Computed values

formula  space group  case  method  remark  ω_max(Γ) [1/cm]
AuAsS  #62  -  DFT-r2SCAN  without LO-TO splitting  366
MgGeP2  #122  pressurized to 1.5 GPa  DFT-HSE06  without LO-TO splitting  403
Cr3Si-type V3As  -  -  HSEsol  without LO-TO splitting  309
KCsAsH  #156  -  DFT (LDA)  doubtful: it relaxed to a cell whose proportions differ from the given one's by over 8%; without LO-TO splitting  1818
Ti3ReNi2  P4/mmm  -1.5% uniaxial strain along [100]  MACE-MPA-0 (machine-learned potential)  without LO-TO splitting  274
GaSrN  #129  uniaxial ε_[100] = -3%, ε_⊥ = 0  DFT-HSE06  without LO-TO splitting  721
Ag7Si  #225  -  GFN1-xTB (tight binding)  without LO-TO splitting  184
Ga2Cu2CaBa  #164  -  PET-OMAD-S (machine-learned potential)  without LO-TO splitting  234